Calculated properties

Calculations on O vacancy in the vicinity of the a-Al2O3/a-ZrO2 interface (at a depth of 1.8 Å in amorphous ZrO2 from interface 1) with HISS (remark: one site in one model; shallow levels aren't counted; a lower structure may be missing) yield a most stable defect charge state with the Fermi energy at the amorphous ZrO2 valence-band edge of 2 e and a stable charge state with the Fermi level at the conduction band minimum of a-ZrO2 of 0.00 e.